crystal; space group; case; functional; remark; result; lab value
Sb2GaP3; R3; -; WC; -; average DOS within approximately ±0.4 eV of the Fermi level 0.352 states/eV per atom; -
BaRhAg2; R-3m, No. 166; -; DFT-HSE06; -; cell volume per atom 26 Å^3/atom; -
BeZn2OTe2; P63mc, No. 186; -; MACE-MPA-0 (machine-learned potential); -; lowest ω_opt(Γ) (< 0 if imaginary) -142.7 cm-1; -
Zr2Pd2LiAg; Amm2; -; DFT-HSE06; -; "average DOS within approximately ±0.2 eV of the Fermi level 0.320 states/eV per atom; shear modulus (VRH average) 48.70 GPa; VRH Young's modulus 128.2 GPa; Poisson's ratio (Voigt–Reuss–Hill average) 0.316; longitudinal acoustic velocity (polycrystalline average) 4.747 km/s; transverse sound velocity vt of the polycrystalline aggregate 2.463 km/s"; -
GaN; -; (10-10) plane strained biaxially by +2%; DD-r2SCANH; -; calculated minimum direct band gap 3.134 eV; unstrained GaN (P63mc): band gap 3.39 eV (300 K)
Mg2Se3S; Pm, No. 6; -; PET-MAD-S 1.6 (machine-learned potential); doubtful: the cell and its end members may not have kept one structure; excess enthalpy over a mechanical mixture of R-3m MgSe2 and R-3m MgS2 13.66 meV atom⁻¹; -
CsRbBi2S4; C2, No. 5; +1.2% [100]/[010] shear strain; RS-DDH; -; calculated minimum direct band gap 3.340 eV; -
NbAl3; Pm-3m; -; DFT-PBEsol; -; "average DOS within approximately ±0.2 eV of the Fermi level 0.548 states/eV per atom; average vF 5.316 10⁵ m/s; unscreened plasma energy averaged over polarisation directions 5.711 eV; direction-averaged ρλ 9.476 10⁻¹⁶ Ω m²"; -
In3Ga4P6As; R3m, No. 160; (0001) plane strained biaxially by -1.5%; DFT-HSE06; -; calculated energy band gap 1.6 eV; -
Ga6SbAs5; Cm, No. 8; -; DFT-r2SCAN; doubtful; effective mass of electrons 0.17 m0; -
TiAgCu4; F-43m; +3% shear strain between [001] and [110]; EAM (force field); without LO-TO splitting; ω_max(Γ) 358 cm-1; -
FeRuRhGe; F-43m, No. 216; -; RPA@PBEsol; doubtful: it includes the strain energy of another functional's geometry; E_f -0.3 eV/atom; -
SiSSe; Ima2, No. 46; -; r2SCAN+D3(BJ); without LO-TO splitting; ω_max(Γ) 589 cm-1; -
WNi4; R-3m, No. 166; -; PET-OMat-S (machine-learned potential); -; lowest ω_opt(Γ) (< 0 if imaginary) 70.96 cm-1; -
Hg6S5Se; P3m1, No. 156; -; DFT-PBEsol; -; cell volume per atom 26 Å^3/atom; -
LaYCN2O2; P3m1; -; vdW-DF-cx; -; lowest ω_opt(Γ) (< 0 if imaginary) 101.9 cm-1; -
Ga7NAs6; R3m, No. 160; -; PBE0; -; calculated minimum direct band gap 0.190 eV; -
In3Sn; Pm-3m, No. 221; -; DFT-r2SCAN; -; "unscreened plasma energy averaged over polarisation directions 10.06 eV; intraband plasma energy for polarisation parallel to the basal plane 10.07 eV; bare c-axis plasma frequency ωp,c 10.06 eV; direction-averaged ρλ 7.423 10⁻¹⁶ Ω m²; product of resistivity and electron mean free path in the ab plane 7.400 10⁻¹⁶ Ω m²; out-of-plane (c-axis) ρλ product 7.467 10⁻¹⁶ Ω m²"; -
Ga5Al3N7P; P3m1, No. 156; -; DFT-r2SCAN; -; "lattice constant a 3.227 Å; lattice constant c 21.29 Å; D_calc 4.830 g/cc; average nearest-neighbour interatomic distance 1.946 Å"; -
TiGaAl2; I4/mmm, No. 139; constrained to the ZrGaAl2 lattice; DFT-r2SCAN; -; "product of resistivity and electron mean free path in the ab plane 14.55 10⁻¹⁶ Ω m²; out-of-plane (c-axis) ρλ product 16.96 10⁻¹⁶ Ω m²"; -
β-BiAsO4; -; -; HSE06+BSE; -; refractive index at 589 nm including excitonic effects 2.362; refractive index 2.2 (tetrarooseveltite, scheelite type, at 589 nm, mean index)
Ga2Al3Se8; C2/m, No. 12; -; MACE-MPA-0 (machine-learned potential); -; "shear modulus (VRH average) 19.45 GPa; VRH Young's modulus 51.73 GPa; Poisson's ratio (Voigt–Reuss–Hill average) 0.330; longitudinal acoustic velocity (polycrystalline average) 4.004 km/s; transverse sound velocity vt of the polycrystalline aggregate 2.018 km/s; θD from the mean sound velocity 237.6 K"; -
Nb3CoIr2Al6; Cmmm, No. 65; -; DFT-r2SCAN; -; E_f -0.6 eV/atom; -
Pt4Mg3In5; P-43m, No. 215; -; PET-OMat-S (machine-learned potential); -; bulk modulus B0 82 GPa; -
K2NaLiSSe; Pmm2, No. 25; -; DFT-PBEsol; doubtful; harmonic average of the effective mass of holes over crystal directions 1.250 m0; -
Mn3Sn; P4mm, No. 99; -; DFT-r2SCAN; -; E_f -0.1 eV/atom; -
WRu; Cmmm, No. 65; constrained to the TaRu lattice; DFT-PBEsol; -; electrical resistivity at 300 K 21 uOhm cm; -
CaC2-type BaO2; -; (110) plane strained biaxially by -1.5%; DFT-r2SCAN; -; "total energy per atom referenced to zero strain 4.615 meV atom⁻¹; mean biaxial stress (tension positive) -2.710 GPa"; -
CaAl3Ge; Cm, No. 8; -; DFT-PBEsol; -; E_f -0.2 eV/atom; -
NaTlCaS2; C2/m, No. 12; -; DFT-PBEsol; -; cell volume per atom 25 Å^3/atom; -
CuNiSb; P4/nmm, No. 129; -; DFT-r2SCAN; -; "D_calc 8.796 g/cc; average nearest-neighbour interatomic distance 2.556 Å; lattice constant a 3.951 Å; lattice constant c 5.903 Å; mean bond length between the Cu site and its 13 nearest neighbours 2.993 Å"; -
Ru4Al3In9; P1, No. 1; (001) plane strained biaxially by +2.4%; DFT-r2SCAN; -; "lattice constant a 7.100 Å; lattice constant b 7.134 Å; lattice constant c 6.845 Å; D_calc 7.283 g/cc; average nearest-neighbour interatomic distance 2.628 Å; d_min(In–first shell) 2.609 Å"; -